Crystal & Case & Functional & Remark & Result \\
\hline
gas-phase reaction In(OiPr)3 + H2S → In(OiPr)2(SH) + iPrOH & - & transition-state theory on r²SCAN-D4//PBE0-D3(BJ) & not checked against measurements; the saddle lies below the separated products; the reactants first form a complex; the barrier from the reactants' complex may be much higher & log10 of the rate per molecule in s⁻¹ under 100 Pa of the co-reactant (300 °C) 6.8; log10 of the rate per molecule in s⁻¹ under 100 Pa of the co-reactant (400 °C) 6.1 \\
the gas-phase reaction GaMe2(acac) → GaMe(acac) + Me & acac: acetylacetonato & a collision-limit estimate on PBE0-D3(BJ) & not checked against measurements & log10 of an upper bound on the high-pressure rate constant in s⁻¹ (200 °C) -16.8; log10 of an upper bound on the high-pressure rate constant in s⁻¹ (300 °C) -10.6; log10 of an upper bound on the high-pressure rate constant in s⁻¹ (400 °C) -6.3 \\